DFT results

Crystal & Symmetry & Method & 11 component of the elastic stiffness tensor in Voigt notation [GPa] & 12 component of the elastic stiffness tensor in Voigt notation [GPa] & 13 component of the elastic stiffness tensor in Voigt notation [GPa] & 22 component of the elastic stiffness tensor in Voigt notation [GPa] & 23 component of the elastic stiffness tensor in Voigt notation [GPa] & 33 component of the elastic stiffness tensor in Voigt notation [GPa] \\
\hline
intermetallic Ti6TaMo2 & C2/m, #12 & r2SCAN meta-GGA & 217 & 98.0 & 96.0 & 244 & 103 & 226 \\